First-principles data

crystal & case & theory & remark & adsorption energy (negative if bound) [eV] \\
\hline
W(CO)6 adsorbed on fluorinated bixbyite In2O3(111), with 3.4 bridging F per nm² & coverage 0.56 per nm², intact & ωB97M-V//r2SCAN+rVV10 & not checked against measurements & -0.74 \\